{"compound": "Rh(CO)(acac) adsorbed on the (211) facet of Rh", "system": "acac: acetylacetonate", "method": "rev-vdW-DF2", "shortest bond between an Rh atom of the adsorbate and an Rh atom of the surface [Å]": 2.62, "shortest C-Rh distance (adsorbate C, surface Rh) [Å]": 2.00, "shortest O-Rh distance (adsorbate O, surface Rh) [Å]": 2.00, "maximum C–C bond distance in the adsorbate [Å]": 1.51, "max. C-O bond length (adsorbate) [Å]": 1.32, "d(Rh–O) in the adsorbate [Å]": 2.14}